crystal, space group, case, method, remark, result
TiCoNiAl5 intermetallic, "I4mm, No. 107", -, HSE12s, -, "near-Fermi-level density of states (DOS, window half-width ≈ 0.4 eV) 0.288 states/eV per atom; TiNi2Al5–TiCo2Al5 mixing energy (I4/mmm endmembers as reference) 25.27 meV atom⁻¹"
CaNiSb2, P4/nmm, -, LDA, -, "near-Fermi-level density of states (DOS, window half-width ≈ 0.4 eV) 0.584 states/eV per atom"
TaNb8, I4/mmm, -, HSE12, -, "near-Fermi-level density of states (DOS, window half-width ≈ 0.4 eV) 1.095 states/eV per atom"
Cu3Au-type Pt3Ti, -, "Sc incorporated on the Ti sublattice, 1 in every 8 substituted", HSE06, doubtful, "near-Fermi-level density of states (DOS, window half-width ≈ 0.4 eV) 0.213 states/eV per atom"
Ni2AuGa intermetallic, "P4/mmm, No. 123", "neutral Au antisite on the Ni site, 32-atom supercell", PBEsol, -, "near-Fermi-level density of states (DOS, window half-width ≈ 0.4 eV) 0.399 states/eV per atom"
HfCo4Ag intermetallic, "F-43m, No. 216", "neutral interstitial N, 24-atom supercell", r2SCAN, -, "near-Fermi-level density of states (DOS, window half-width ≈ 0.4 eV) 0.815 states/eV per atom; DOS spin polarization near EF -52.97 %; net magnetic moment of the simulation cell (spin only) 21.25 μB; highest spin moment of any atom 1.794 μB"
orthorhombic WP2, -, -, OFR2, -, "near-Fermi-level density of states (DOS, window half-width ≈ 0.4 eV) 0.184 states/eV per atom"
titanium lead oxide (Ti6Pb2O), "P-3m1, No. 164", "Sn incorporated on the Pb sublattice, 1 in every 6 substituted", r2SCAN, -, "near-Fermi-level density of states (DOS, window half-width ≈ 0.4 eV) 0.931 states/eV per atom"
BaSrGa2Al2 intermetallic, "P4mm, No. 99", "neutral interstitial H, 24-atom supercell", rMS-RPBEl, -, "near-Fermi-level density of states (DOS, window half-width ≈ 0.4 eV) 0.316 states/eV per atom"
Co2HfSi2, I4/mmm, "In substituting for Hf, 20% In", HSE06, -, "near-Fermi-level density of states (DOS, window half-width ≈ 0.4 eV) 0.279 states/eV per atom"
NbRhSi, Pnma, "Pt substituting for Rh, 1 in 8", PBEsol, -, "near-Fermi-level density of states (DOS, window half-width ≈ 0.4 eV) 0.420 states/eV per atom"
ZrNi4Ga, F-43m, -, optB88-vdW, -, "near-Fermi-level density of states (DOS, window half-width ≈ 0.4 eV) 0.824 states/eV per atom"
Au6Ag5Cu, Immm, "neutral Cu-on-Ag antisite (site 1 of 3), 36-atom cell", r2SCAN, -, "near-Fermi-level density of states (DOS, window half-width ≈ 0.4 eV) 0.263 states/eV per atom"
Ba4SrCa2 intermetallic, "R-3m, No. 166", -, r2SCAN+SOC, -, "near-Fermi-level density of states (DOS, window half-width ≈ 0.4 eV) 1.340 states/eV per atom"
strontium magnesium rhodium oxide (Sr2MgRhO6), "R-3, No. 148", -, r2SCAN, not the ground state, "near-Fermi-level density of states (DOS, window half-width ≈ 0.4 eV) 0.291 states/eV per atom; DOS spin polarization near EF -32.30 %; highest spin moment of any atom 1.349 μB"
PtCu8 intermetallic, "I4/mmm, No. 139", "neutral interstitial C, 27-atom supercell", TM, -, "near-Fermi-level density of states (DOS, window half-width ≈ 0.4 eV) 0.318 states/eV per atom"
famatinite-type Cu3AsSe4, -, -, SG4, -, "near-Fermi-level density of states (DOS, window half-width ≈ 0.4 eV) 0.387 states/eV per atom"
ScTi2Co3 intermetallic, "P4/mmm, No. 123", "neutral Co antisite on the Ti site, 24-atom supercell", PBEsol, -, "near-Fermi-level density of states (DOS, window half-width ≈ 0.4 eV) 0.976 states/eV per atom; DOS spin polarization near EF -9.95 %; net magnetic moment of the simulation cell (spin only) 6.635 μB; highest spin moment of any atom 1.471 μB"
ytterbium cadmium germanide (YbCdGe), "P31m, No. 157", -, r2SCAN, doubtful: two programs disagree under PBEsol, "near-Fermi-level density of states (DOS, window half-width ≈ 0.4 eV) 3.103 states/eV per atom"
hafnium copper sulfide (Hf4CuS8), "I-4m2, No. 119", "neutral vacancy on the S sublattice (4-fold site), 26-atom supercell", PBEsol, -, "near-Fermi-level density of states (DOS, window half-width ≈ 0.4 eV) 0.308 states/eV per atom"
Zn2Al3 intermetallic, "P-3m1, No. 164", "Ni incorporated on the Al sublattice (next to 6 Al and 6 Zn), 1 in every 21 substituted", LDA, -, "near-Fermi-level density of states (DOS, window half-width ≈ 0.4 eV) 0.400 states/eV per atom"
lanthanum gold germanide (LaAu2Ge2), "P4/nmm, No. 129", "neutral interstitial O, 40-atom supercell", HISS, -, "near-Fermi-level density of states (DOS, window half-width ≈ 0.4 eV) 0.265 states/eV per atom"
Ba2CaAu3Sn4 intermetallic, "P-4m2, No. 115", "neutral Ba self-interstitial, 30-atom supercell", PBEsol, -, "near-Fermi-level density of states (DOS, window half-width ≈ 0.4 eV) 0.413 states/eV per atom"
titanium zinc telluride (Ti6ZnTe2), "P-62m, No. 189", -, TPSS, -, "near-Fermi-level density of states (DOS, window half-width ≈ 0.4 eV) 0.877 states/eV per atom"